Calculations on conduction electrons in monoclinic Ag2In2SiS6 (#9) with r2SCAN+SOC yield a Seebeck coefficient at 600 K (doping 1e+18 per cm³) of -407 μV/K, a Seebeck coefficient at 600 K (doping 1e+19 per cm³) of -217 μV/K and a Seebeck coefficient at 600 K (doping 1e+20 per cm³) of -76 μV/K.
Calculations on free holes in cubic ScAlF6 (#225) with r2SCAN+SOC yield a highest power factor over relaxation time (300 K) of 37 ×10¹⁰ W/(m K² s), a highest power factor over relaxation time (600 K) of 53 ×10¹⁰ W/(m K² s) and a highest power factor over relaxation time (900 K) of 58 ×10¹⁰ W/(m K² s).
Calculations on KNdGeS4 (P21) with r2SCAN+rVV10 yield a nearest neighbours (Ge–S) of 2.18 Å, a nearest neighbours (Nd–S) of 2.87 Å and a nearest neighbours (K–S) of 3.19 Å.
Calculations on rock-salt zirconium monocarbide (#225) with r2SCAN yield a vibrational free energy (50 K) of 69 meV/atom, a vibrational free energy (100 K) of 68 meV/atom, a vibrational free energy (200 K) of 62 meV/atom, a vibrational free energy (298 K) of 48 meV/atom, a vibrational free energy (600 K) of -30 meV/atom and a vibrational free energy (1000 K) of -189 meV/atom.
Calculations on Na2NiO2 (Cmc21) with r2SCAN+U yield an elastic constant (C44) of 53.9 GPa, an elastic constant (C55) of 6.5 GPa and an elastic constant (C66) of 37.1 GPa.
Calculations on triclinic GeTeSe (#1) with r2SCAN+rVV10 yield a mean on site force constant (Ge) of 177 N/m, a mean on site force constant (Te) of 101 N/m and a mean on site force constant (Se) of 105 N/m.
Calculations on calcium ferrite-type CaAl2O4 with r2SCAN yield a rms displacement at 298 K (Ca, a) of 0.060 Å, a rms displacement at 298 K (Ca, b) of 0.057 Å, a rms displacement at 298 K (Ca, c) of 0.065 Å, a rms displacement at 298 K (Al, a) of 0.058 Å, a rms displacement at 298 K (Al, b) of 0.054 Å and a rms displacement at 298 K (Al, c) of 0.055 Å.
With r2SCAN, we obtain for monoclinic Ga3AlN4 (#6) a Frohlich mass (hole) of 1.7 m_e and a Frohlich mass (electron) of 0.23 m_e.
Calculations on holes in Mg2Nb2O7 (C2/m) with HSE06+SOC yield a Seebeck coefficient at 900 K (doping 1e+18 per cm³) of 757 μV/K, a Seebeck coefficient at 900 K (doping 1e+19 per cm³) of 559 μV/K, a Seebeck coefficient at 900 K (doping 1e+20 per cm³) of 362 μV/K and a Seebeck coefficient at 900 K (doping 1e+21 per cm³) of 179 μV/K.
With r2SCAN+rVV10 and r2SCAN, we obtain for Bi2Sn2Se5 (P-3m1) a strongest infrared line of 49 cm-1, a strongest infrared line's intensity of 4521 km/mol, a total infrared intensity of 5979 km/mol and a highest polar longitudinal frequency of 174 cm-1.
With r2SCAN, we obtain for K4SrU3O12 (Im-3m) (remark: has imaginary modes; without LO-TO splitting) a top optical phonon of 786 cm-1.
Calculations on conduction electrons in tetragonal Rb3TiF7 (#127) with r2SCAN+SOC (remark: The electrons are so heavy that they may hop rather than move in bands, which the calculation assumes) yield a highest power factor over relaxation time (300 K) of 1.0 ×10¹⁰ W/(m K² s), a highest power factor over relaxation time (600 K) of 0.64 ×10¹⁰ W/(m K² s) and a highest power factor over relaxation time (900 K) of 0.46 ×10¹⁰ W/(m K² s).